Computed values

At the r2SCAN+SOC level, the (100) face of Ba<sub>2</sub>Bi<sub>2</sub>S<sub>5</sub> (C2/m, monoclinic) (slab thickness = 11.8 Å) shows an ionization potential of 3.85 eV.

According to SOGGA, the (001) face of lapieite (CuNiSbS<sub>3</sub>) (slab thickness = 12.1 Å) has an ionization potential of 4.92 eV.

According to rVV10, a sheet of AsSe2 (C2/m) (5 layers) has an ionization potential of 5.19 eV.

According to vdW-DF-cx, a 2D slab of ordered GaTe<sub>0.5</sub>Se<sub>0.5</sub> has an ionization potential of 5.36 eV.

At the HSE06 hybrid DFT level, the (11-20) face of rubidium hexafluorobismuthate (R-3, rhombohedral) (slab thickness = 15.7 Å) shows an ionization potential of 11.41 eV.

At the HSEsol level, the (100) face of Mg<sub>2</sub>AgAlSe<sub>4</sub> (I-42m, tetragonal) (slab thickness = 5.9 Å) shows an ionization potential of 6.41 eV.

At the r2SCAN meta-GGA level, the (11-20) surface of RbErO2 (R-3m) (5.2 Å film) shows an ionization potential of 3.01 eV.

At the r2SCAN meta-GGA level, the (100) face of ordered CdSe<sub>0.4</sub>Te<sub>0.6</sub> (Imm2, orthorhombic) (slab thickness = 4.5 Å) shows an ionization potential of 5.76 eV.

At the vdW-DF3-opt2 level, a 2D slab of ordered W<sub>0.5</sub>Mo<sub>0.5</sub>SSe (C2/m, monoclinic) (3L) (remark: doubtful) shows an ionization potential of 4.92 eV.

According to HSE06 hybrid DFT, a film, in (100) orientation, of AgZnVO<sub>4</sub> (roughly 8 angstroms thick) has an ionization potential of 7.87 eV.

According to HSE06 hybrid DFT, the (100) face of ordered Sn<sub>0.8</sub>Ge<sub>0.2</sub>Te (I4, tetragonal) (slab thickness = 14.7 Å) has an ionization potential of 4.55 eV.

At the DFT (PBEsol) level, the (100) face of Ga<sub>6</sub>PAs<sub>5</sub> (C2, monoclinic) (slab thickness = 6.0 Å) shows an ionization potential of 5.10 eV.

According to HLE16, the (110) face of Mg<sub>5</sub>ZnO<sub>6</sub> (P-4m2, tetragonal) (slab thickness = 4.0 Å) has an ionization potential of 5.84 eV.

According to HSEsol, the (100) surface of MgTe (P42/mnm) (15.5 Å film) has an ionization potential of 6.67 eV.

At the TM level, the (11-20) face of CaAg<sub>2</sub>S<sub>2</sub> (P-3m1, trigonal) (slab thickness = 6.2 Å) shows an ionization potential of 4.78 eV.

According to HISS, the (100) face of Li<sub>5</sub>CuO<sub>4</sub> (P-1, triclinic) (slab thickness = 6.6 Å) has an ionization potential of 5.93 eV.

According to BLYP, the (11-20) face of K<sub>2</sub>PbSnAs<sub>2</sub> (P3m1, trigonal) (slab thickness = 8.4 Å) has an ionization potential of 3.08 eV.

At the HSE06 hybrid DFT level, the (010) face of InGaBP<sub>3</sub> (Cm, monoclinic) (slab thickness = 9.1 Å) shows an ionization potential of 5.68 eV.

According to DFT (PBEsol), a 2D slab of ordered HfS<sub>1.4</sub>Se<sub>0.6</sub> (Cm, monoclinic) (2L) has an ionization potential of 6.01 eV.

According to SCAN+rVV10, the (11-20) face of ordered ZnS<sub>0.25</sub>Se<sub>0.75</sub> (P3m1, trigonal) (slab thickness = 9.8 Å) has an ionization potential of 6.11 eV.

According to HISS, a 2D slab of nickel dichloride (P6<sub>3</sub>mc, hexagonal) (2L) has an ionization potential of 8.79 eV.

According to HSE06 hybrid DFT, the (110) face of ordered Sn<sub>0.25</sub>Ge<sub>0.75</sub> (I-42d, tetragonal) (8.3 Å thick hydrogen-passivated film) has an ionization potential of 4.74 eV.

At the HSE06 hybrid DFT level, the (010) face of SrCF (C2/m, monoclinic) (slab thickness = 4.1 Å) shows an ionization potential of 5.74 eV.

At the HSEsol level, the (11-20) face of RbScHgBr<sub>6</sub> (P312, trigonal) (slab thickness = 7.1 Å) shows an ionization potential of 7.89 eV.